{"compound": "RaHfS3", "space_group": "P63/mmc", "method": "r2SCAN+rVV10", "formation enthalpy [eV/atom]": -2.1}
{"compound": "aluminum molybdenum rhenium nitride (Al₈Mo₁₁ReN₂₄)", "space_group": "C2, #5", "method": "r²SCAN", "formation enthalpy [eV/atom]": -0.9}
{"compound": "La2AcS4", "space_group": "Cmcm", "method": "PBEsol", "formation enthalpy [eV/atom]": -2.2}
{"compound": "hafnium tungsten nitride (HfW₃N₆)", "space_group": "P6₃/mcm, #193", "method": "r²SCAN", "formation enthalpy [eV/atom]": -0.8}
{"compound": "potassium bismuth protactinium oxide (K₂BiPaO₆)", "space_group": "F-43m, #216", "method": "r²SCAN", "formation enthalpy [eV/atom]": -2.3}
{"compound": "Hf₄Zr₃SbO₁₆", "space_group": "P1, #1", "method": "r²SCAN", "formation enthalpy [eV/atom]": -3.4}
{"compound": "LiHg2AlO4", "space_group": "P2/c", "method": "PBEsol", "formation enthalpy [eV/atom]": -1.5}
{"compound": "tin sulfide (Sn₃S₄)", "space_group": "P2₁, #4", "method": "r2SCAN+rVV10", "formation enthalpy [eV/atom]": -0.4}
{"compound": "Ti₃Si₂N₆", "space_group": "R-3m, #166", "system": "treated as non-magnetic", "method": "r²SCAN", "formation enthalpy [eV/atom]": -1.5}
{"compound": "PbSb₂(AsPO₇)₂(PO₄)₂", "space_group": "R-3, #148", "method": "r2SCAN+rVV10", "formation enthalpy [eV/atom]": -1.7}
{"compound": "magnesium zinc beryllium telluride (Mg₂ZnBeTe₄)", "space_group": "Pmn2₁, #31", "method": "r2SCAN+rVV10", "formation enthalpy [eV/atom]": -0.7}
{"compound": "LaBiOS₂", "space_group": "R-3m, #166", "method": "r2SCAN+rVV10", "formation enthalpy [eV/atom]": -2.0}